Computed values

Formula, Symmetry, Method, Theoretical widest gap near the Fermi level [eV], Theoretical gap between filled and empty levels [eV], observed
ordered GaP0.75As0.25, P2221, HSE06 hybrid DFT, 2.104, 2.104, "GaP0.75As0.25 (alloy, F-43m): band gap 2.12 eV (300 K, indirect, single-crystal epitaxial film, optical measurement)"